W₉Tl₂Si₁₆ in C2, middle dopant pair | PBEsol (remark: doubtful) | defect pairing energy (negative when pairing is favourable): -0.420 eV
Os₂O₂Br₃Cl in C2 | r²SCAN+D3(BJ) | average nearest-neighbor distance around Cl (CN = 2): 2.416 angstrom | average nearest-neighbor distance around Br (CN = 2): 2.529 angstrom